Simulation summary

| compound | space group | case | functional | remark | result |
|---|---|---|---|---|---|
| monoclinic ordered In$_{0.25}$Ga$_{0.25}$Al$_{0.5}$N | Cm | - | PET-OMAD-S (machine-learned potential) | - | bulk modulus 174 GPa |
| tetragonal AuPd$_{2}$Sn | P4/mmm | - | r2SCAN meta-GGA | - | density of states within about 0.2 eV of the Fermi level 0.579 states/eV per atom; mean Fermi velocity 4.947 10⁵ m/s; Drude plasma energy (mean over directions) 5.636 eV; Drude plasma energy (in the basal plane) 5.491 eV; Drude plasma energy (along c) 5.917 eV; resistivity times mean free path, ρλ (mean over directions) 9.360 10⁻¹⁶ Ω m² |
| cubic SrCaPtAu | F$\bar{4}$3m | - | r2SCAN meta-GGA | without LO-TO splitting | highest zone-center phonon frequency 178 cm-1 |
| tetragonal Ti$_{3}$NbIn$_{2}$ | P4/mmm | at p = 10 GPa | DFT (PBEsol) | - | volume 16.7 Å³/atom |
| orthorhombic SnZn$_{4}$Se$_{5}$ | Imm2 | - | DD-RSH-CAM | - | theoretical band gap 1.55 eV |
| half-Heusler TiNiGe | F$\bar{4}$3m | - | DFT-LDA | without LO-TO splitting | highest zone-center phonon frequency 298 cm-1 |
| orthorhombic Hf$_{2}$PdSi$_{2}$ | Immm | - | r2SCAN meta-GGA | - | volume 16.5 Å³/atom |
| tetragonal CaLaIr | I4mm | - | MACE-MPA-0 (machine-learned potential) | - | elastic constant C44 11.72 GPa; Poisson's ratio (Hill average) 0.314; longitudinal speed of sound in a polycrystal 2.832 km/s; transverse speed of sound in a polycrystal 1.474 km/s; elastic Debye temperature 160.1 K |
| PtTe5 | P-1 | - | r2SCAN meta-GGA | - | lattice constant a 4.102 Å; lattice constant b 6.655 Å; lattice constant c 7.464 Å; density 7.751 g/cm³; mean distance to the nearest neighbour 2.795 Å; mean distance from Pt to its 6 nearest neighbours 2.742 Å |
| tetragonal Ge$_{3}$Si$_{2}$C | I$\bar{4}$m2 | at p = 10 GPa | r²SCAN+D3(BJ) | - | density of states within about 0.2 eV of the Fermi level 0.023 states/eV per atom |
| monoclinic Cs$_{3}$Rb$_{3}$H$_{3}$BrCl$_{2}$ | Cm | - | DFT (PBEsol) | - | shear modulus (Hill average) 6.67 GPa; Young's modulus (Hill average) 16.80 GPa; highest zone-centre vibration of the computed cell 554.5 cm⁻¹; energy of mixing from CsRbHCl and CsRbHBr in the R3m structure 1.316 meV/atom; Poisson's ratio (Hill average) 0.260; longitudinal speed of sound in a polycrystal 2.509 km/s |
| triclinic gold(III) bromide (AuBr$_{3}$) | P$\bar{1}$ | at p = 3 GPa | DD-RSH-CAM | - | theoretical smallest direct gap 1.750 eV |
| orthorhombic MgGeAsP | I2$_{1}$2$_{1}$2$_{1}$ | - | DFT-LDA | - | hole mass (harmonic mean over directions) 0.210 m_e; shear modulus (Hill average) 28.70 GPa; Young's modulus (Hill average) 75.17 GPa; highest zone-centre vibration of the computed cell 370.6 cm⁻¹; energy of mixing from MgGeP2 and MgGeAs2 in the I-42d structure 3.974 meV/atom; Poisson's ratio (Hill average) 0.309 |
| hexagonal Ti$_{3}$Ir$_{2}$Si$_{3}$ | P$\bar{6}$2m | - | optB88-vdW | doubtful: it includes the strain energy of another functional's geometry | formation energy -0.64 eV/atom |
| tetragonal AgAuSn$_{4}$ | P4/mmm | - | DFT (PBEsol) | without LO-TO splitting | highest zone-center phonon frequency 139 cm-1 |
| Rb4KAgTe2H2 | I4/mmm | - | vdW-DF2 | - | bulk modulus 16 GPa |
| tetragonal MnFe$_{2}$Pd$_{3}$ | P4/mmm | in the MnFe$_{2}$Co$_{3}$ lattice | DFT (PBEsol) | without LO-TO splitting | highest zone-center phonon frequency 323 cm-1 |
| trigonal Ca$_{2}$CuZn$_{6}$ | P$\bar{3}$m1 | - | r2SCAN meta-GGA | - | formation energy -0.20 eV/atom |
| trigonal PtPbAsO$_{6}$ | P312 | - | DFT (PBEsol) | - | bulk modulus 99 GPa |
| monoclinic SnPtS$_{2}$TeSe | C2/m | uniaxial ε_[010] = +2.4%, ε$_{⊥}$ = 0 | rVV10 | - | energy relative to the unstrained cell 4.949 meV/atom; uniaxial stress, positive in tension 2.627 GPa |
| tetragonal Zr$_{4}$Ta$_{3}$TiGe$_{4}$ | I$\bar{4}$2m | - | DFT (PBEsol) | - | formation energy -0.72 eV/atom |
| cubic NaYRuH$_{6}$ | F$\bar{4}$3m | - | DFT-LDA | - | mean electronic relative permittivity 5.551; long-wavelength refractive index (mean over directions) 2.356; birefringence (extraordinary less ordinary index) 0.000 |
| monoclinic CaClI | C2/m | - | PBEsol+D3 | - | bulk modulus 19 GPa |
| cubic ErCu4Zn | F-43m | - | HISS | - | density of states within about 0.2 eV of the Fermi level 0.350 states/eV per atom; spin polarisation near the Fermi level 0.19 %; largest spin moment on one atom 3.022 μB |
| rhombohedral BiSb$_{3}$STe$_{5}$ | R3m | - | HSE06 hybrid DFT | - | mean electron effective mass 0.36 m_e |
| orthorhombic La$_{3}$SnO | Imm2 | - | DFT (PBEsol) | - | formation energy -1.49 eV/atom |
| AgBO2 | I-42d | - | r2SCAN meta-GGA | - | formation energy -1.58 eV/atom |
| monoclinic CaGe$_{2}$AsP | P2/m | - | SCAN+rVV10 | doubtful: it includes the strain energy of another functional's geometry | energy of mixing from CaGe2P2 and CaGe2As2 in the R-3m structure 4.715 meV/atom |
| LuH2Cl | R-3m | - | DD-r²SCANH | - | theoretical band gap 3.14 eV |
| pretulite (scandium phosphate) | - | - | AM05 | - | theoretical smallest direct gap 4.871 eV |
| rhombohedral ordered K$_{3}$AuSe$_{0.5}$S$_{1.5}$ | R3 | - | r²SCAN+D3(BJ)-ATM | doubtful: it includes the strain energy of another functional's geometry | energy of mixing from K3AuSe2 and K3AuS2 in the R-3c structure 1.356 meV/atom |
| AgCOBr | Pmn21 | - | r²SCAN+D3(BJ) | - | theoretical smallest direct gap 3.300 eV |